Simulation summary

Formula & Space group & Functional & Remark & Result \\
\hline
Ti2TaIr & P42/mmc & DFT (r2SCAN) & - & dNN(Ti–Ti) 2.51 angstrom; dNN(Ta–Ta) 2.54 angstrom; shortest Ti–Ir bond length 2.81 angstrom \\
Co2Mg5Y4 & No. 10 & DFT (r2SCAN) & - & d ln M/d ln V 0.86; bulk modulus under hydrostatic loading 43.0 GPa \\
SrN2H4 & No. 14 & DFT (r2SCAN) & - & average Bader volume of Sr 18.3 Å^3; average Bader volume of N 20.0 Å^3; average Bader volume of H 5.6 Å^3 \\
Cs3SiTe3 & No. 12 & hybrid DFT (HSE06) & - & calculated minimum direct band gap 2.73 eV; calculated band gap including spin-orbit coupling 2.39 eV; calculated Eg^dir (with SOC) 2.57 eV \\
Au2Ni3Ba & No. 191 & DFT (r2SCAN) & - & reflectance at a wavelength of 450 nm 49 %; reflectance at a wavelength of 550 nm 54 %; reflectance at a wavelength of 633 nm 56 %; reflectance at a wavelength of 650 nm 55 % \\
Ti5Si2As & No. 140 & DFT (r2SCAN) & metallic, and in good metals electrons carry most of the heat & B/G 1.54; speed of longitudinal sound waves 7.41 km/s; transverse wave speed cT 4.37 km/s; Debye sound velocity vD 4.84 km/s; Debye temperature (ΘD) 580 K; minimum lattice thermal conductivity κ_min 1.5 W/m·K \\
ZnBiBaF7 & No. 14 & DFT (r2SCAN) & - & main component Vzz of the EFG tensor at Ba -8.07 ×10²¹ V/m²; ηQ(Ba) 0.59; size of the Ba NMR quadrupolar coupling CQ 46.1 MHz; max. NQR freq. (Ba) 24.3 MHz; main component Vzz of the EFG tensor at Bi 9.57 ×10²¹ V/m²; ηQ(Bi) 0.59 \\
Al5Fe9Y6 & No. 140 & DFT (r2SCAN) & - & net spin moment 0.93 μB per atom \\
Sc5Mg2 & I4/mmm & DFT (r2SCAN) & - & orbital-resolved DOS at EF for Sc 3d (eV⁻¹ per Sc atom) 0.49 \\
Cu3GeF8 & C222 & r²SCAN+U & - & resistivity × MFP, worst axis 555 ×10⁻¹⁶ Ω m²; transport spin polarisation -100 % \\
PdCsH3 & No. 194 & DFT (r2SCAN) & - & orbital-resolved DOS at EF for Pd 4d (eV⁻¹ per Pd atom) 0.10; orbital-resolved DOS at EF for H 1s (eV⁻¹ per H atom) 0.058 \\
G-phase Co16Nb6Ge7 & - & DFT (r2SCAN) & - & d ln M/d ln V 1.88; bulk modulus under hydrostatic loading 207 GPa \\